Calculated properties

| Formula | Case | Method | Remark | Result |
|---|---|---|---|---|
| thermal ALD of CuAl2 on Al/Cu-terminated θ-CuAl2(101) from Cu(P(CH3)3)(acac), then Al(CH3)2Cl, then H2 | doses: 10 Pa for 2 s then 100 Pa for 10 s then 100 Pa for 10 s, with 5 s purges, acac: acetylacetonate | a mean-field microkinetic model on r2SCAN+rVV10//rev-vdW-DF2 (worse than guessing on published processes) | this model missed its lab check; growth from the precursor alone may be false; the precursor already loosens a ligand as it lands; the model has no sink for the precursor's carbon, so any that stays limits growth; saturation is unsure, as dense layers rebuild the surface; no growth of CuAl2, with solid C favoured; that may be false, as this functional puts deposition too far uphill; the co-reactant alone keeps depositing its own metal | net growth per cycle of aluminum at a deposition temperature of 200 °C 0.00 atoms/nm²; net growth per cycle of copper at a deposition temperature of 200 °C 0.00 atoms/nm² |
| three-step thermal ALD cycle (Ni(iPr-amd)2 / Al(CH₃)₂Cl / H₂) depositing NiAl on Al-terminated NiAl(100) | doses: 10 Pa for 2 s then 100 Pa for 10 s then 100 Pa for 10 s, with 5 s purges, iPr-amd: N,N'-diisopropylacetamidinate | a mean-field microkinetic model on r2SCAN+rVV10//rev-vdW-DF2 (worse than guessing on published processes) | this model missed its lab check; the model has no sink for the precursor's carbon, so any that stays limits growth; no growth of NiAl, with solid AlN favoured; that may be false, as this functional puts deposition too far uphill; not yet steady | net growth per cycle of aluminum at a deposition temperature of 100 °C 0.00 atoms/nm²; net growth per cycle of nickel at a deposition temperature of 100 °C 0.0067 atoms/nm² |